Calculated properties

Y6As2PTe3 (P-1), neutral P-on-As antisite, 36-atom cell, from the pure elements / DFT-LDA (remark: doubtful: it includes the strain energy of another functional's geometry) / defect formation energy -0.13 eV
InGaB3Sb5 (Cm) / r2SCAN meta-GGA / energy of formation 0.25 eV per atom
orthorhombic thallium(I) triiodide (TlI₃) (Pnma), (001) facet, 14.4 Å film / HSE06 hybrid DFT / surface energy 0.03 J/m²
hexagonal Ag₃As₂Ca₃P (P6̄2m) / MACE-MPA-0+D3(BJ) (machine-learned potential) / shear modulus (Hill average) 42.36 GPa / Young's modulus (Hill average) 107.0 GPa / elastic constant C11 128.2 GPa / elastic constant C12 44.62 GPa / elastic constant C13 50.43 GPa / elastic constant C33 129.4 GPa
monoclinic intermetallic IrPtCo₆Ni₂ (Pm) / r2SCAN meta-GGA / energy of formation 0.04 eV per atom
trigonal lithium uranium nitride Li₂UN₂ (P3̄m1), neutral point defect Li(U), 30-atom cell / HSE06 hybrid DFT / density of states within about 0.4 eV of the Fermi level 0.092 states/eV per atom / spin polarisation near the Fermi level 95.96 % / net spin moment of the cell 7 μB / largest spin moment on one atom 1.564 μB
tetragonal cesium lithium iodide CsLiI₂(001) (P4/nmm), 10.5 Å film / HSE06 hybrid DFT / ionization potential 5.86 eV
tetragonal intermetallic MgSc₃Ni₂(110) (P4/mmm), 6.7 Å film / PET-OMat-S (machine-learned potential) / surface energy 1.10 J/m²
tetragonal intermetallic PdIn₂ (I4/mcm) / r2SCAN meta-GGA / bulk modulus 87 GPa
cubic intermetallic Cr₆CoRu (Pm3̄) / GGA-PBEsol / density of states within about 0.4 eV of the Fermi level 1.380 states/eV per atom / energy of mixing from Cr3Ru and Cr3Co in the Pm-3n structure 11.32 meV/atom
monoclinic strontium tungsten oxide SrW₂O₆ (C2/m) / DFT-LDA / volume 13.5 Å³ per atom
monoclinic In₈S₃Se₃Te₂ (Cm), 2D slab, 2 layers / HSE06+D3(BJ) / computed smallest direct gap 1.675 eV / hole mass (harmonic mean over directions) 0.323 m_e
C15 TaV2 (Fd-3m), Cd substituting for V, 1 in 16 / HISS / density of states within about 0.4 eV of the Fermi level 0.471 states/eV per atom
tetragonal intermetallic CaLa₅(110) (P4/mmm), 10.3 Å film / MACE-MPA-0 (machine-learned potential) / surface energy 0.60 J/m²
Sc3Mn2CuPb3 (Amm2) / vdW-DF (remark: doubtful: it includes the strain energy of another functional's geometry) / energy of mixing from ScCuPb and ScMnPb in the P-62m structure -17.08 meV/atom
tetragonal intermetallic ZrTiPd (P4/mmm) / r2SCAN meta-GGA / energy of formation -0.46 eV per atom
monoclinic beryllium thallium bromide BeTlBr₃ (C2/m) / GGA-PBEsol / lowest optical phonon at the zone centre (negative if imaginary) 12.27 cm⁻¹
tetragonal intermetallic Ir₂Rh₉Pt (P4/mmm), neutral point defect Hᵢ, 48-atom cell, from the pure elements / BEEF-vdW (remark: doubtful: it includes the strain energy of another functional's geometry) / defect formation energy 0.61 eV
Ti2N (P-31m), (11-20) surface, 10.2 Å film / HSE06 hybrid DFT / work function 3.16 eV
monoclinic strontium tin sulfide Sr₂SnS₃(100) (C2/c), 12.6 Å film / HISS (remark: doubtful: it includes the strain energy of another functional's geometry) / surface energy 0.86 J/m²
Pt7Cu (Fm-3m), Co substituting for Cu, 1 in 4 / GGA-PBEsol / lattice constant a 7.762 Å / mean distance from the doped site to its 12 nearest neighbours 2.736 Å / change in volume per atom -0.002 %
monoclinic As₅Sc₆Te (C2/m), neutral point defect Te(As) (site 1 of 3), 36-atom cell / MS1 (remark: doubtful: the average over energy may be far from the value at the Fermi level itself, and can even change the other way) / density of states within about 0.4 eV of the Fermi level 0.244 states/eV per atom
hexagonal intermetallic Ti₂In (P6₃/mmc), neutral point defect Cᵢ, 36-atom cell, from the pure elements / SevenNet-l3i5 (machine-learned potential) (remark: doubtful: the cell, or its vacuum, may be too small for this result) / defect formation energy -0.89 eV
cubic intermetallic HfCrRuAl(110) (F4̄3m), 11.0 Å film / r2SCAN meta-GGA / surface energy 2.42 J/m²
tetragonal intermetallic Fe₂Co₂Ni(110) (I4mm), 6.9 Å film / GGA-PBEsol / surface energy 2.80 J/m²
MgTiAuAg (F-43m), (110) surface, 9.1 Å film / HSE06 hybrid DFT / density of states within about 0.2 eV of the Fermi level 0.468 states/eV per atom
trigonal PtS₂Se₈Sn₄ (P3m1) / GAM / computed widest gap near the Fermi level 0.251 eV / computed gap between filled and empty levels 0.251 eV
tetragonal intermetallic ScMo₂Al₄(101) (I4/mmm), 4.1 Å film / r2SCAN meta-GGA / surface energy 1.76 J/m²
triclinic copper molybdenum oxide Cu₃Mo₂O₉ (P1̄), point defect W(Mo) (site 2 of 2), 1 in 4 / PBEsol+DMFT / largest lasting moment of a d shell in the paramagnet 0.860 μB / largest instantaneous moment of a d shell 0.946 μB
rhombohedral Cd₅S₃Te₂ (R3m), point defect I(S) (site 2 of 3), 1 in 12 / DFT-LDA (remark: doubtful: it includes the strain energy of another functional's geometry) / substitution energy 0.61 eV
orthorhombic lead tin telluride PbSn₂Te₃(010) (Immm), 15.9 Å film / HISS+SOC (remark: doubtful: it includes the strain energy of another functional's geometry) / surface energy 0.18 J/m²
tetragonal intermetallic FePt₄ (I4/m) / GGA-PBEsol / volume 14.5 Å³ per atom